[r²SCAN] GeIn2Te4, neutral Te-on-In antisite (Te_In) in a sheet, 28-atom supercell: average DOS within approximately ±0.4 eV of the Fermi level = 0.251 states/eV per atom
[r²SCAN] defect chalcopyrite CdIn2Se4, neutral In-on-Cd antisite (In_Cd), 35 atoms per supercell, pure elements as reference: ΔE_f = 0.94 eV